Computed values

YIrSn in P6̄2m by r²SCAN+rVV10 → calculated electronic band gap 0.0 eV
Li₂HPO₄ in Pnma by HSE → calculated electronic band gap 7.1 eV
InGa₂Se₃ in C2/m by HSE → calculated electronic band gap 1.4 eV
Pb₂MgO₅ in Cmcm by HSE → calculated electronic band gap 1.6 eV